Simulation summary

1. wurtzite AlN, Ge_{Al}-B_{Al} associate: HSE binding energy Eb ((B_{Al}–Ge_{Al})^+ formed from B_{Al}^0 + Ge_{Al}^+, energy cost of separating the pair) 0.08 eV, binding energy Eb ((B_{Al}–Ge_{Al})^- formed from B_{Al}^0 + Ge_{Al}^-, energy cost of separating the pair) 0.67 eV
2. monoclinic HfO2, Sn_{Hf}-In_{Hf} associate: HSE (remark: the host may rearrange around In_Hf–Sn_Hf(+1); the host may rearrange around In_Hf(+1)) binding energy Eb (Fermi level at the host's own trapped hole's level, energy cost of separating the pair) -0.02 eV
3. zinc blende GaAs (space group F-43m), Mg_{Ga}-Ga_{As} associate: r²SCAN binding energy Eb ((Ga_{As}–Mg_{Ga})^0 formed from Ga_{As}^+ + Mg_{Ga}^-, energy cost of separating the pair) 0.55 eV, binding energy Eb ((Ga_{As}–Mg_{Ga})^- formed from Ga_{As}^0 + Mg_{Ga}^-, energy cost of separating the pair) 0.41 eV, binding energy Eb ((Ga_{As}–Mg_{Ga})^2- formed from Ga_{As}^- + Mg_{Ga}^-, energy cost of separating the pair) -0.33 eV
4. h-BN (space group P63/mmc), B on N's site next to Mg on B's site: HSE (remark: B_N–Mg_B(+3) may not be converged; B_N(+1) may not be converged) binding energy Eb ((B_{N}–Mg_{B})^3+ formed from B_{N}^+ + Mg_{B}^+ + h⁺, energy cost of separating the pair) 7.87 eV
5. alpha-Al2O3 (space group R-3c), N on O's site next to N on O's site: r²SCAN binding energy Eb ((N_{O}–N_{O})^2+ formed from N_{O}^+ + N_{O}^+, energy cost of separating the pair) 2.51 eV, binding energy Eb ((N_{O}–N_{O})^+ formed from N_{O}^0 + N_{O}^+, energy cost of separating the pair) 1.73 eV, binding energy Eb ((N_{O}–N_{O})^0 formed from N_{O}^0 + N_{O}^0, energy cost of separating the pair) 0.74 eV, binding energy Eb ((N_{O}–N_{O})^- formed from N_{O}^- + N_{O}^0, energy cost of separating the pair) 0.38 eV, binding energy Eb ((N_{O}–N_{O})^2- formed from N_{O}^- + N_{O}^-, energy cost of separating the pair) -0.45 eV
6. rutile GeO2 (space group P4_2/mnm), F_{O}-F_{O} associate: r²SCAN binding energy Eb ((F_{O}–F_{O})^2+ formed from F_{O}^+ + F_{O}^+, energy cost of separating the pair) -0.25 eV
7. beta-Ga2O3, Si_{Ga}-S_{O} associate: HSE (remark: S_O–Si_Ga(+7) may not be converged; the host may rearrange around S_O–Si_Ga(+7); S_O(+4) may not be converged; the host may rearrange around S_O(+4)) binding energy Eb (Fermi level at the host's own trapped hole's level, energy cost of separating the pair) -1.20 eV
8. HfSiO4 (space group I41/amd), P on Si's site next to a vacancy of Hf: r²SCAN (remark: the host may rearrange around P_Si–v_Hf(+2); P_Si–v_Hf can rearrange into a lower defect; the host may rearrange around v_Hf(+1)) binding energy Eb ((P_{Si}–Vac_{Hf})^2+ formed from P_{Si}^+ + Vac_{Hf}^+, energy cost of separating the pair) 0.34 eV
9. diamond cubic Si (space group Fd-3m), Ge on Si's site next to interstitial Li: HSE binding energy Eb ((Ge_{Si}–Li_{i})^+ formed from Ge_{Si}^0 + Li_{i}^+, energy cost of separating the pair) 0.02 eV
10. cubic Y2O3 (space group Ia-3), Vac_{O}-F_{O} associate: HSE binding energy Eb (Fermi level at the host's own trapped hole's level, energy cost of separating the pair) -0.51 eV, binding energy Eb (Fermi energy at mid-gap, energy cost of separating the pair) -0.48 eV, binding energy Eb (Fermi energy at the conduction band edge, energy cost of separating the pair) -0.04 eV, binding energy Eb (neutral pair from neutral constituents, energy cost of separating the pair) 0.13 eV
11. β-Si3N4 (space group P6_3/m), Vac_{Si}-Hf_{Si} associate: PBE0 (remark: the host may rearrange around Hf_Si–v_Si(-2); Hf_Si–v_Si can rearrange into a lower defect; v_Si can rearrange into a lower defect) binding energy Eb ((Hf_{Si}–Vac_{Si})^2- formed from Hf_{Si}^0 + Vac_{Si}^2-, energy cost of separating the pair) 1.54 eV
12. monoclinic ZrO2, Y_{Zr}-Mg_{Zr} associate: PBE0 binding energy Eb ((Mg_{Zr}–Y_{Zr})^- formed from Mg_{Zr}^0 + Y_{Zr}^-, energy cost of separating the pair) 0.20 eV, binding energy Eb ((Mg_{Zr}–Y_{Zr})^3- formed from Mg_{Zr}^2- + Y_{Zr}^-, energy cost of separating the pair) -0.25 eV
13. diamond-cubic Ge (space group Fd-3m), Bi on Ge's site next to interstitial O: HSE (remark: the host may rearrange around Bi_Ge–O_i(-1)) binding energy Eb (Fermi energy at the conduction band edge, energy cost of separating the pair) 0.00 eV
14. 4H-SiC (space group P63mc), B on Si's site next to vanadium (V, which isn't a vacancy) on Si's site: HSE binding energy Eb ((B_{Si}–V_{Si})^0 formed from B_{Si}^- + V_{Si}^+, energy cost of separating the pair) 0.57 eV, binding energy Eb ((B_{Si}–V_{Si})^- formed from B_{Si}^- + V_{Si}^0, energy cost of separating the pair) 0.12 eV, binding energy Eb ((B_{Si}–V_{Si})^2- formed from B_{Si}^- + V_{Si}^-, energy cost of separating the pair) -0.39 eV
15. ordered Hf0.5Zr0.5O2 (space group Pc), F_{O}-Al_{Hf} associate, an ordered alloy: PBE0 binding energy Eb ((Al_{Hf}–F_{O})^+ formed from Al_{Hf}^0 + F_{O}^+, energy cost of separating the pair) 0.22 eV, binding energy Eb ((Al_{Hf}–F_{O})^0 formed from Al_{Hf}^- + F_{O}^+, energy cost of separating the pair) 0.58 eV, binding energy Eb ((Al_{Hf}–F_{O})^- formed from Al_{Hf}^- + F_{O}^0, energy cost of separating the pair) 0.44 eV, binding energy Eb ((Al_{Hf}–F_{O})^2- formed from Al_{Hf}^- + F_{O}^-, energy cost of separating the pair) 0.33 eV
16. diamond (C), Sn_{C}-P_{C} associate: HSE binding energy Eb ((P_{C}–Sn_{C})^+ formed from P_{C}^+ + Sn_{C}^0, energy cost of separating the pair) -2.58 eV
17. InGaZnO4 (space group P2/m), Vac_{In}-Al_{Ga} associate, an ordered alloy: r²SCAN (remark: the host may rearrange around Al_Ga–v_In(0); Al_Ga–v_In can rearrange into a lower defect; the host may rearrange around v_In(0)) binding energy Eb ((Al_{Ga}–Vac_{In})^0 formed from Al_{Ga}^0 + Vac_{In}^0, energy cost of separating the pair) 0.04 eV
18. cubic Sc2O3, H_{i}-Vac_{Sc} associate: r²SCAN binding energy Eb ((Vac_{Sc}–H_{i})^0 formed from Vac_{Sc}^- + H_{i}^+, energy cost of separating the pair) 1.63 eV, binding energy Eb ((Vac_{Sc}–H_{i})^2- formed from Vac_{Sc}^3- + H_{i}^+, energy cost of separating the pair) 1.99 eV, binding energy Eb ((Vac_{Sc}–H_{i})^4- formed from Vac_{Sc}^3- + H_{i}^-, energy cost of separating the pair) -0.72 eV
19. anatase (TiO2), Y_{Ti}-Mg_{Ti} associate: r²SCAN (remark: the host may rearrange around Mg_Ti–Y_Ti(0)) binding energy Eb ((Mg_{Ti}–Y_{Ti})^0 formed from Mg_{Ti}^0 + Y_{Ti}^0, energy cost of separating the pair) 0.96 eV
20. hexagonal La2O3 (space group P-3m1), vacancy of La next to a vacancy of O: r²SCAN (remark: the host may rearrange around v_La–v_O(+2); a lower state of v_La–v_O(+2) may be missing; the host may rearrange around v_La(0)) binding energy Eb ((Vac_{La}–Vac_{O})^2+ formed from Vac_{La}^0 + Vac_{O}^2+, energy cost of separating the pair) 0.97 eV
21. MgO (space group Fm-3m), Vac_{Mg}-Vac_{Mg} associate: HSE (remark: v_Mg–v_Mg(0) can rearrange into a lower defect; the host may rearrange around v_Mg–v_Mg(0)) binding energy Eb (neutral pair from neutral constituents, energy cost of separating the pair) 1.21 eV
22. α-quartz SiO2, Na_{i}-Al_{Si} associate: HSE (remark: the host may rearrange around Al_Si–Na_i(-2); some electrons of Al_Si–Na_i(-2) may be the host's own; the host may rearrange around Na_i(-1)) binding energy Eb (Fermi energy at the conduction band edge, energy cost of separating the pair) -0.27 eV
23. α-SnO (space group P4/nmm), F on O's site next to a vacancy of O: HSE binding energy Eb (Fermi energy at the valence band edge, energy cost of separating the pair) -0.17 eV, binding energy Eb (Fermi energy at mid-gap, energy cost of separating the pair) -0.01 eV, binding energy Eb (Fermi energy at the conduction band edge, energy cost of separating the pair) -0.01 eV, binding energy Eb (neutral pair from neutral constituents, energy cost of separating the pair) -0.01 eV
24. GaSb-I, Vac_{Sb}-Be_{Ga} associate: HSE (remark: v_Sb can rearrange into a lower defect) binding energy Eb ((Be_{Ga}–Vac_{Sb})^2+ formed from Be_{Ga}^- + Vac_{Sb}^+ + 2 h⁺, energy cost of separating the pair) 0.62 eV, binding energy Eb ((Be_{Ga}–Vac_{Sb})^0 formed from Be_{Ga}^- + Vac_{Sb}^+, energy cost of separating the pair) 0.40 eV
25. zinc blende ZnS (space group F-43m), Cl_{S}-Cl_{S} associate: HSE (remark: the host may rearrange around Cl_S–Cl_S(0)) binding energy Eb ((Cl_{S}–Cl_{S})^0 formed from Cl_{S}^+ + Cl_{S}^+ + 2 e⁻, energy cost of separating the pair) 0.96 eV
26. wurtzite ZnO, Vac_{O}-F_{O} associate: HSE binding energy Eb (Fermi energy at the valence band edge, energy cost of separating the pair) -0.82 eV, binding energy Eb (Fermi energy at mid-gap, energy cost of separating the pair) -0.67 eV, binding energy Eb (Fermi energy at the conduction band edge, energy cost of separating the pair) 0.06 eV, binding energy Eb (neutral pair from neutral constituents, energy cost of separating the pair) 0.06 eV
27. wurtzite GaN (space group P63mc), O on N's site next to interstitial F: HSE (remark: F_i can rearrange into a lower defect) binding energy Eb ((O_{N}–F_{i})^0 formed from O_{N}^+ + F_{i}^-, energy cost of separating the pair) 0.99 eV
28. bixbyite In2O3 (space group Ia-3), Ge on In's site next to Mo on In's site: HSE binding energy Eb (Fermi level at the host's own trapped hole's level, energy cost of separating the pair) -0.69 eV, binding energy Eb (Fermi energy at mid-gap, energy cost of separating the pair) -0.69 eV, binding energy Eb (Fermi energy at the conduction band edge, energy cost of separating the pair) -0.77 eV, binding energy Eb (neutral pair from neutral constituents, energy cost of separating the pair) -0.77 eV
29. cubic CaF2, La_{Ca}-La_{Ca} associate: PBE0 (remark: the host may rearrange around La_Ca–La_Ca(-2); the host may rearrange around La_Ca(-1)) binding energy Eb ((La_{Ca}–La_{Ca})^2- formed from La_{Ca}^- + La_{Ca}^-, energy cost of separating the pair) 0.62 eV